Simulation summary

Compound & Space group & Functional & DOS(E_F) [per eV per atom] \\
\hline
lanthanum indium fluoride (La2InF2) & I4/mmm & r²SCAN & 0.39 \\
intermetallic Mn3FePt12 & P4/mmm & r²SCAN & 0.71 \\